Formula; System; Method; Remark; Change in adsorbate binding energy from the clean surface (positive = weakened, negative = strengthened) [eV]
Si-precovered Mo(110) (10.7 Si per nm²) with adsorbed MoF5; 1.12 nm² cell; r2SCAN+rVV10//rev-vdW-DF2; "the same calculation in rev-vdW-DF2 missed its lab check on clean surfaces; a ligand has nearly left the adsorbed molecule; an adsorbed state may be short-lived; it may split as it lands"; 1.34